Calculated properties

DD-PBE0 on HSE06 geometries gives S on C's site next to S on C's site in 4H-SiC (space group P63mc) (4H polytype, charge +1, spin 1/2, on the hexagonal site of C and the quasi-cubic site of C, about Cs symmetry, nucleus: S with 4 Si at 2.17 to 2.55 Å, part of the defect, 3.36 Å from the atom with the most spin) a quadrupole coupling eQVzz/h of ³³S of 10.7 MHz and a net spin on the atom (in its Voronoi cell) of 0.002 electrons.
r²SCAN on HSE06 geometries gives a complex of a gallium substitutional and a sulfur substitutional in Si (charge 0, spin 1/2, about C3v symmetry, nucleus: S with 3 Si at 2.39 to 2.40 Å and 1 Ga at 2.59 Å, part of the defect, 2.39 Å from the atom with the most spin) (remark: probably depends on the cell's size) a quadrupole coupling eQVzz/h of ³³S of 13.2 MHz and a net spin on the atom (in its Voronoi cell) of 0.041 electrons.
r²SCAN on HSE06 geometries gives a complex of a sulfur atom occupying a nitrogen lattice site and a sulfur atom occupying a nitrogen lattice site in AlN (charge -1, spin 1/2, about Cs symmetry, nucleus: S with 4 Al at 2.21 to 2.37 Å, part of the defect, 3.35 Å from the atom with the most spin) a quadrupole coupling eQVzz/h of ³³S of 2.94 MHz and a net spin on the atom (in its Voronoi cell) of 0.000 electrons.
HSE gives a complex of a sulfur atom occupying an arsenic lattice site and a gallium-site vacancy in AsGa (charge -1, spin 1/2, about Cs symmetry, nucleus: S with 3 Ga at 2.37 Å, part of the defect, 3.93 Å from the atom with the most spin) a quadrupole coupling eQVzz/h of ³³S of 19.9 MHz, a field-gradient asymmetry η of 0.05, a net spin on the atom (in its Voronoi cell) of 0.004 electrons and a net p spin on the atom (in its PAW sphere) of 0.002 electrons.
PBEsol on HSE06 geometries predicts that a complex of an indium substitutional and a sulfur substitutional in Ge (at the measured lattice, charge 0, spin 1/2, about C3v symmetry, nucleus: S with 3 Ge at 2.47 to 2.48 Å and 1 In at 2.65 Å, part of the defect, 2.47 Å from the atom with the most spin) (remark: the cell is far too small for this state; sensitive to the k-mesh) has a quadrupole coupling eQVzz/h of ³³S of 10.9 MHz and a net spin on the atom (in its Voronoi cell) of 0.048 electrons.
PBEsol on HSE06 geometries predicts that a complex of a sulfur atom occupying an oxygen lattice site and an yttrium atom occupying a hafnium lattice site in monoclinic HfO$_{2}$ (space group P2$_{1}$/c) (charge 0, spin 1/2, on the O site with 3 Hf at a mean 2.08 Å, about C1 symmetry, nucleus: S with 2 O at 2.35 to 2.56 Å, 3 Hf at 2.44 to 2.76 Å and 1 Y at 2.90 Å, part of the defect and with the most spin) (remark: this charge is never the stable one) has a quadrupole coupling eQVzz/h of ³³S of -27.7 MHz and a net spin on the atom (in its Voronoi cell) of 0.504 electrons.
r²SCAN on HSE06 geometries predicts that S on N's site next to a vacancy of B in BN (space group F-43m) (charge -1, spin 1/2, about C3v symmetry, nucleus: S with 3 B at 1.84 Å, part of the defect and with the most spin) has a quadrupole coupling eQVzz/h of ³³S of -5.90 MHz and a net spin on the atom (in its Voronoi cell) of 0.311 electrons.